Computed values

Compound & Case & Theory & Remark & Result \\
\hline
Nb self-diffusion in bulk bcc Nb & - & PBEsol & the same calculation in r2SCAN missed its lab check & Q = E_f + Em (E_f = 0 if no defect must form) 3.26 eV \\
boundary diffusion of Ta in hcp Ru along the (10-13)[1-210] symmetric tilt boundary & - & PBEsol & the same calculation in r2SCAN missed its lab check & diffusion activation energy along [1-210], including any defect formation 3.67 eV; diffusion activation energy along [30-3-2], including any defect formation 5.35 eV; activation energy in the easiest direction minus the bulk value -1.69 eV; ΔQ + E_seg for the direction of lowest activation energy, with ΔQ = Qgb − Q_bulk -2.29 eV \\
S diffusion along the coincidence interface of Cu(111) with Ta-terminated trigonal Ta2N(0001) & 13:9 coincidence cell, rotation angle 13.9°, Ta2N strained by -1.2% and -1.2% & r²SCAN & this method missed its lab check; an idealized interface & diffusion activation energy along [-101], including any defect formation 1.71 eV; diffusion activation energy along [1-21], including any defect formation 1.71 eV; activation energy in the easiest direction minus the bulk value 0.24 eV; ΔQ + E_seg for the direction of lowest activation energy, with ΔQ = Qgb − Q_bulk -0.89 eV \\
tin diffusion along the coincidence-site-lattice interface between rhodium (111) and titanium-terminated TiN(111) & 16:13 coincidence cell, rotation angle 13.9°, TiN strained by -0.4% and -0.4% & PBEsol & the same calculation in r2SCAN missed its lab check; an idealized interface; metastable, as the host can rebuild around the defect & diffusion activation energy along [-101], including any defect formation 3.38 eV; diffusion activation energy along [1-21], including any defect formation 3.38 eV; activation energy in the easiest direction minus the bulk value -0.37 eV; ΔQ + E_seg for the direction of lowest activation energy, with ΔQ = Qgb − Q_bulk -0.59 eV \\
C diffusion along the coincidence interface of Mo(110) with TiN(001) & matched at 12:10 surface cells, rotated by 26.2°, TiN strained by -1.9% and -4.1% & PBEsol & the same calculation in r2SCAN missed its lab check; an idealized interface & diffusion activation energy along [-111], including any defect formation 2.35 eV; diffusion activation energy along [1-12], including any defect formation 2.35 eV; activation energy in the easiest direction minus the bulk value 1.01 eV; ΔQ + E_seg for the direction of lowest activation energy, with ΔQ = Qgb − Q_bulk -1.73 eV \\
Ru GB diffusion in fcc Rh (along the Σ3(112)[1-10] STGB) & - & PBEsol & the same calculation in r2SCAN missed its lab check & diffusion activation energy along [1-10], including any defect formation 2.96 eV; diffusion activation energy along [11-1], including any defect formation 2.96 eV \\
aluminum diffusion in the Cu lattice & - & RPBE & the same calculation in r2SCAN missed its lab check & Q = E_f + Em (E_f = 0 if no defect must form) 1.64 eV \\
titanium diffusion in bulk face-centered cubic aluminum & - & r²SCAN & this method missed its lab check & Q = E_f + Em (E_f = 0 if no defect must form) 2.32 eV \\